DFT results

When Ag2 Hg1 S3 Se1 Si1 [Cm] is calculated with GW (G₀W₀@PBE), the calculated minimum vertical band gap is 1.115 eV.